Simulation summary

compound, symmetry, case, method, remark, result
substitutional N at the O site in a-InGaZnO with In:Ga:Zn = 3:2:1, -, "nearest neighbors of the original O atom: Ga (1.87 Å), Zn (2.04 Å), Zn (2.09 Å), In (2.10 Å)", HSE06 hybrid DFT, "a learned potential made the glass; not checked against measurements, and a related check on crystals missed; a single hole may be bound too weakly; one site in one model; includes a lasting rearrangement of the glass", effective correlation energy U -0.15 eV
Ga2O3(s), C2/m, etch reaction 1/2 Ga2O3(s) + 3 Hacac(g) → Ga(acac)3(g) + 1.5 H2O(g), RPBE//r2SCAN+rVV10, only r2SCAN+rVV10 has a lab check's verdict, overall reaction energy per atom removed -0.11 eV
amorphous SiO2 with 4.1 OH per nm², -, "reaction O-Si(nPr)(OMe)2* + H2O → O-Si(nPr)(OH)(OMe)* + MeOH (co-reactant's ligand exchange; following O-H* + Si(nPr)(OMe)3 → O-Si(nPr)(OMe)2* + MeOH; the grafted Si is bonded to one O of the surface), 1.45 nm² cell", HSE06-D3(BJ)//r2SCAN+rVV10, r2SCAN+rVV10 missed its lab check on barriers; one patch of a glass that a learned potential made, "activation barrier (from the adsorbed state) 1.04 eV; transition-state energy (relative to the separated reactants) 0.70 eV; reverse barrier (from the adsorbed products) 0.89 eV; overall barrier (largest rise from any state to a later one, desorption included) 1.04 eV"
scandium trialuminide, Pm-3m, "nickel on a scandium site at an antiphase domain boundary lying on (111), rigid-body shift (1/2)[1-10]", PBEsol on rescaled r2SCAN geometries (VASP), not checked against measurements; the reference site may not be converged; a lower structure may be missing, "segregation energy (on the site nearest the fault plane, negative if bound) -0.507 eV"